First-principles data

DFT (r2SCAN) predicts that As at the Σ3 (111)[1-10] symmetric tilt grain boundary in bcc Mo (substituting on the most open Mo site, one solute atom per 0.69 nm²) (remark: this method missed its lab check) has an energy change on moving the solute from a substitutional site in bulk Mo to the segregation site of -0.70 eV.